Computed values

Within r2SCAN-D4//ωB97X-D3(BJ), e + Ga(NCO) → Ga+ + NCO- + e (ion-pair production, gas phase) (remark: not checked against measurements) is found to have a thermochemical threshold at 0 K of 7.39 eV. A surface N atom (bonded to H and Si, and to Mo of the adsorbate; donating an H bond to N; level with the adsorbate-free surface's top heavy atom) beside the adsorbed product of the step N-H* + Mo(NtBu)2(NMe2)2 → N-Mo(NtBu)2(NMe2)* + HNMe2 on β-Si₃N₄ (0001) with surface densities of 6.0 nm⁻² for NH₂ and 6.0 nm⁻² for NH (coverage 0.67 per nm²) was studied in PBEsol ΔSCF on r2SCAN+rVV10 geometries (remark: its lab check passed, but had no case like this; the product may have lower forms), where its BE(N 1s) relative to E_vac of the surface prior to adsorption (single-line experimental calibration) equals 400.95 eV and its ΔBE(N 1s) vs. the substrate peak equals 0.40 eV. The reaction BuSH → SBu* + H* (by S-H scission, opening one of the surface's Si-Ge bonds; BuSH = butanethiol) on Si₀.₅Ge₀.₅(100)-(2×1) with the dangling bond of each dimer atom saturated by one H (1.22 nm² cell, gas at 10 Pa) was studied in transition-state theory on HSE06-D3(BJ)//r2SCAN+rVV10 (remark: r2SCAN+rVV10 missed its lab check on sticking probabilities; a higher saddle may lie on the way; one random arrangement of the alloy; the product can fall back, so it assumes a further step that takes 1 s; the saddle covers only part of the step), where its log10 of the site-normalised net rate (s⁻¹) at 150 °C, parallel reactions not considered equals -9.7, its log10 of the site-normalised net rate (s⁻¹) at 250 °C, parallel reactions not considered equals -8.1, its log10 of the site-normalised net rate (s⁻¹) at 350 °C, parallel reactions not considered equals -7.6 and its log10 of the site-normalised net rate (s⁻¹) at 450 °C, parallel reactions not considered equals -8.3. Within PBE0-D3(BJ), gaseous TeI2 is found to have a dipole moment μ of 0.76 D, a highest occupied molecular orbital eigenvalue, ε_HOMO of -6.37 eV, a calculated E_gap (HOMO-LUMO) of 3.23 eV, an E_ZPE of 2.9 kJ mol⁻¹, a standard absolute molar entropy, 298 K of 339 J/(mol K) and a harmonic wavenumber of the strongest infrared band of 210 1/cm.